{"compound": "LaNi3In2", "space_group": "P-62m", "method": "DFT-r2SCAN", "magnetisation [T]": 0.049, "spin polarisation at Fermi level [%]": -4}
{"compound": "monoclinic Co2Ca2P2N", "space_group": "C2/m, #12", "method": "DFT-r2SCAN", "magnetisation [T]": 0.18, "spin polarisation at Fermi level [%]": -6}
{"compound": "Ba2Sr2Ca15", "space_group": "R-3m", "method": "DFT-r2SCAN", "magnetisation [T]": 0.010, "spin polarisation at Fermi level [%]": 1}
{"compound": "tetragonal RuAgO4", "space_group": "I-4, #82", "method": "DFT-r2SCAN", "magnetisation [T]": 0.12, "spin polarisation at Fermi level [%]": 94}